| compound | symmetry | functional | B0 [GPa] |
|---|---|---|---|
| RbScC2O6 | R-3 | SevenNet-0 (machine-learned potential) | 42 |